DFT results

BaOsSi (P4/nmm, tetragonal), wavelength: 633, thickness: 10
functional: PBEsol
minimum plasma frequency over polarization directions: 1.32 eV
ratio of the second-largest to the largest principal plasma energy: 1
reflectance at 633 nm: 31 %
plasmonic quality factor −ε1/ε2 at 633 nm: 0.00
L* colour parameter: 66
colour coordinate a*: -3

IrWO6 (P21/c, monoclinic)
functional: r2SCAN
minimum plasma frequency over polarization directions: 0.14 eV
ratio of the second-largest to the largest principal plasma energy: 0.97
solar-weighted absorptance of a planar surface: 58 %
light transmittance τv of a layer of thickness 10 nm under daylight illumination: 53 %
plasmonic quality factor −ε1/ε2 at 633 nm: 0.00
reflectance at 633 nm: 23 %

RbCu4Se3 (P4/mmm, tetragonal)
functional: r²SCAN+rVV10
minimum plasma frequency over polarization directions: 1.16 eV
ratio of the second-largest to the largest principal plasma energy: 1
solar-weighted absorptance of a planar surface: 73 %
light transmittance τv of a layer of thickness 10 nm under daylight illumination: 72 %
plasmonic quality factor −ε1/ε2 at 633 nm: 0.00
reflectance at 633 nm: 18 %

ScTiAs (P4/nmm, tetragonal), wavelength: 633, thickness: 10
functional: PBEsol
minimum plasma frequency over polarization directions: 2.19 eV
ratio of the second-largest to the largest principal plasma energy: 1
reflectance at 633 nm: 46 %
plasmonic quality factor −ε1/ε2 at 633 nm: 0.00
L* colour parameter: 72
colour coordinate a*: 4

V6SiC3 (P21/m, monoclinic), wavelength: 633, thickness: 10
functional: PBEsol
minimum plasma frequency over polarization directions: 2.18 eV
ratio of the second-largest to the largest principal plasma energy: 0.86
reflectance at 633 nm: 57 %
plasmonic quality factor −ε1/ε2 at 633 nm: 0.03
L* colour parameter: 79
colour coordinate a*: 0.00

FeB-type HfSi (Pnma, orthorhombic), wavelength: 633, thickness: 10
functional: r2SCAN
minimum plasma frequency over polarization directions: 2.93 eV
ratio of the second-largest to the largest principal plasma energy: 0.95
reflectance at 633 nm: 53 %
plasmonic quality factor −ε1/ε2 at 633 nm: 0.00
L* colour parameter: 76
colour coordinate a*: 2

Sr4Nb3O10 (I4/mmm)
functional: r2SCAN
minimum plasma frequency over polarization directions: 1.42 eV
ratio of the second-largest to the largest principal plasma energy: 1
solar-weighted absorptance of a planar surface: 42 %
light transmittance τv of a layer of thickness 10 nm under daylight illumination: 94 %
plasmonic quality factor −ε1/ε2 at 633 nm: 2.13
reflectance at 633 nm: 70 %

BaSrZrNbO6 (F-43m, cubic)
functional: r2SCAN
minimum plasma frequency over polarization directions: 3.48 eV
ratio of the second-largest to the largest principal plasma energy: 1
solar-weighted absorptance of a planar surface: 59 %
light transmittance τv of a layer of thickness 10 nm under daylight illumination: 94 %
plasmonic quality factor −ε1/ε2 at 633 nm: 0.00
reflectance at 633 nm: 1 %

Heusler ScPd2In, wavelength: 800, thickness: 10
functional: PBEsol
minimum plasma frequency over polarization directions: 5.76 eV
ratio of the second-largest to the largest principal plasma energy: 1
reflectance at 800 nm: 77 %
plasmonic quality factor −ε1/ε2 at 800 nm: 1.57
L* colour parameter: 66
colour coordinate a*: 0.00

Zr5Ga4 (P63/mcm, hexagonal), wavelength: 1550, thickness: 10
functional: PBEsol
minimum plasma frequency over polarization directions: 1.85 eV
ratio of the second-largest to the largest principal plasma energy: 0.47
reflectance at 1550 nm: 65 %
plasmonic quality factor −ε1/ε2 at 1550 nm: 0.21
L* colour parameter: 76
colour coordinate a*: 3

In2Sb2Te5 (P-3m1)
functional: r2SCAN
minimum plasma frequency over polarization directions: 2.42 eV
ratio of the second-largest to the largest principal plasma energy: 1
imaginary part of the interband dielectric function averaged over 800–2500 nm: 36.5

Cu3TiTe4 (P-43m, cubic)
functional: r²SCAN+rVV10
minimum plasma frequency over polarization directions: 2.42 eV
ratio of the second-largest to the largest principal plasma energy: 1
solar-weighted absorptance of a planar surface: 66 %
plasmonic quality factor −ε1/ε2 at 300 nm: 0.00

Sr5Sn3 (I4/mcm, tetragonal), wavelength: 633, thickness: 10
functional: PBEsol
minimum plasma frequency over polarization directions: 0.69 eV
ratio of the second-largest to the largest principal plasma energy: 1
reflectance at 633 nm: 56 %
plasmonic quality factor −ε1/ε2 at 633 nm: 0.00
L* colour parameter: 80
colour coordinate a*: -3

ZnAl5O8 (F-43m, cubic), wavelength: 633, thickness: 10
functional: PBEsol
minimum plasma frequency over polarization directions: 3.01 eV
ratio of the second-largest to the largest principal plasma energy: 1
spectral width of the transparent region above the lowest plasmon frequency: 4.92 eV
reflectance at 633 nm: 2 %
plasmonic quality factor −ε1/ε2 at 633 nm: 0.00
L* colour parameter: 15

Sr4InO5 (I4, tetragonal)
functional: r²SCAN+rVV10
minimum plasma frequency over polarization directions: 0.63 eV
ratio of the second-largest to the largest principal plasma energy: 0.21
solar-weighted absorptance of a planar surface: 79 %
light transmittance τv of a layer of thickness 10 nm under daylight illumination: 94 %
plasmonic quality factor −ε1/ε2 at 633 nm: 0.00
reflectance at 633 nm: 11 %

Pd2SbTe (P-6m2, hexagonal), wavelength: 633, thickness: 10
functional: r2SCAN
minimum plasma frequency over polarization directions: 5.32 eV
ratio of the second-largest to the largest principal plasma energy: 1
reflectance at 633 nm: 70 %
plasmonic quality factor −ε1/ε2 at 633 nm: 0.87
L* colour parameter: 85
colour coordinate a*: 2

Zr6MnTe2 (P-62m, hexagonal), wavelength: 633, thickness: 10
functional: r2SCAN
minimum plasma frequency over polarization directions: 1.59 eV
ratio of the second-largest to the largest principal plasma energy: 0.43
reflectance at 633 nm: 56 %
plasmonic quality factor −ε1/ε2 at 633 nm: 0.00
L* colour parameter: 79
colour coordinate a*: 0.00

SrNi2Ir3 (P6/mmm, hexagonal), wavelength: 633, thickness: 10
functional: PBEsol
minimum plasma frequency over polarization directions: 4.08 eV
ratio of the second-largest to the largest principal plasma energy: 1
reflectance at 633 nm: 67 %
plasmonic quality factor −ε1/ε2 at 633 nm: 0.32
L* colour parameter: 86
colour coordinate a*: 1

α-Co3Sn2, wavelength: 555, thickness: 200
functional: PBEsol
minimum plasma frequency over polarization directions: 1.30 eV
ratio of the second-largest to the largest principal plasma energy: 0.81
reflectance at 555 nm: 45 %
plasmonic quality factor −ε1/ε2 at 555 nm: 0.00
L* colour parameter: 72.4
colour coordinate a*: 1

hexagonal WN (P-6m2, hexagonal), wavelength: 532, thickness: 10
functional: PBEsol
minimum plasma frequency over polarization directions: 8.29 eV
ratio of the second-largest to the largest principal plasma energy: 0.93
reflectance at 532 nm: 52 %
plasmonic quality factor −ε1/ε2 at 532 nm: 0.36
L* colour parameter: 80
colour coordinate a*: 8

Tm5S7 (C2/m, monoclinic)
functional: r²SCAN+rVV10
minimum plasma frequency over polarization directions: 1.01 eV
ratio of the second-largest to the largest principal plasma energy: 0.48
solar-weighted absorptance of a planar surface: 76 %
light transmittance τv of a layer of thickness 10 nm under daylight illumination: 86 %
plasmonic quality factor −ε1/ε2 at 633 nm: 0.00
reflectance at 633 nm: 15 %

TiTa2Nb2 (C2/m, monoclinic), wavelength: 633, thickness: 10
functional: PBEsol
minimum plasma frequency over polarization directions: 5.85 eV
ratio of the second-largest to the largest principal plasma energy: 0.97
reflectance at 633 nm: 56 %
plasmonic quality factor −ε1/ε2 at 633 nm: 0.33
L* colour parameter: 77
colour coordinate a*: 3

Nb8Fe (R-3, rhombohedral), wavelength: 633, thickness: 10
functional: r²SCAN+rVV10
minimum plasma frequency over polarization directions: 4.36 eV
ratio of the second-largest to the largest principal plasma energy: 1
reflectance at 633 nm: 65 %
plasmonic quality factor −ε1/ε2 at 633 nm: 0.37
L* colour parameter: 83
colour coordinate a*: 1

FeCo5Ga4 (R-3m, rhombohedral), wavelength: 555, thickness: 200
functional: r2SCAN
minimum plasma frequency over polarization directions: 0.45 eV
ratio of the second-largest to the largest principal plasma energy: 1
reflectance at 555 nm: 59 %
plasmonic quality factor −ε1/ε2 at 555 nm: 0.20
L* colour parameter: 80.1
colour coordinate a*: -5